Simulation summary

crystal & theory & remark & work of separation [J m⁻²] \\
\hline
Σ5 (430)/(100)[001] asymmetric tilt grain boundary in bcc W & r2SCAN meta-GGA & not checked against measurements & 5.29 \\
the Σ3 (774)/(558)[1-10] asymmetric tilt grain boundary in bcc Mo & GGA-PBEsol & not checked against measurements & 4.82 \\